First-principles data

HgZn3S4 (Cm) (at 1.5 GPa) was studied in r2SCAN, where its average volume per atom equals 21 Å3/atom.